DFT results

C2As2F12N2Te4 (P2_1/c, No. 14) by LDA (remark: doubtful) => electron effective mass 2.48 electron masses
C9H8BrNO2 (P-1), at 4 GPa by rVV10 (remark: doubtful) => electron effective mass 4.65 electron masses